First-principles data

When nickelous oxide (NiO) (P6_3/mmc, hexagonal) is calculated with r2SCAN+U, the theoretical density is 6.72 g cm⁻³ and the energy relative to the most stable decomposition products is 79 meV per atom. When NiO (bunsenite, Fm-3m) is measured, the density is 6.67 g/cm³.

When Ir2PbS4 (Fd-3m, cubic) (non-spin-polarized) is calculated with DFT-r2SCAN, the calculated band gap is 0.25 eV.

We ran the learned potential PET-OMATPES, at its own relaxed structure and not DFT's on NiO6Rb3 (Cm, monoclinic) and found that its V0 (MLIP-relaxed structure) is 19.69 Å³/atom, its MLFF-predicted E_form after MLFF relaxation is -1.065 eV/atom and its ML-potential decomposition energy (negative if stable, all structures relaxed with the same potential) is 51 meV per atom.

When FeH6Mn2 (Fm-3m, cubic) is calculated with DFT-r2SCAN, the maximum magnetic moment on an individual atom is 3.96 Bohr magnetons, the saturation magnetisation μ_0M_s is 0.00 T and the energy change from FM to the most stable non-FM ordering is -181 meV per magnetic atom.

We ran r2SCAN+rVV10 on thallium(III) oxychloride (TlOCl) (R-3m, rhombohedral) and found that its net magnetic moment μ is 0.00 μ_B/atom.

We ran r2SCAN+D4 on BrClGe2H6 (Pmc2_1, orthorhombic) and found that its V/N is 16.9 Å³/atom.

We ran DFT-r2SCAN on Np2Pt3Si4 (Amm2, orthorhombic) and found that its maximum magnetic moment on an individual atom is 3.75 Bohr magnetons, its saturation magnetisation μ_0M_s is 0.00 T and its modulus of the electron spin polarization P(EF) is 0.0 %.

When strontium zirconium trioxide (SrZrO3) (Cmcm, orthorhombic) is calculated with DFT-r2SCAN, the ΔHf is -3.58 eV/atom. As measured, SrZrO3 (Pnma) has a formation enthalpy of -1767.3 kJ/mol (298 K).

When Au4GdIn (F-43m, cubic) is calculated with DFT-PBE, the maximum magnetic moment on an individual atom is 6.91 Bohr magnetons, the saturation magnetisation μ_0M_s is 0.65 T, the modulus of the electron spin polarization P(EF) is 35 % and the energy change from FM to the most stable non-FM ordering is 2 meV per magnetic atom.

When HfPbSe3 (P2_1/m, monoclinic) is calculated with DFT-HSE06, the calculated band gap is 1.07 eV.

We ran DFT-PBE on Gd2Pt17 (R-3m, rhombohedral) and found that its ΔHf is -0.42 eV/atom.

We ran PBEsol+DMFT at 600 K on MnO4ScTi (C2/c, monoclinic) (double counting: following, kelvin: 600) and found that its magnetic-ion contribution to the states at the poorer edge of that gap is 80 %.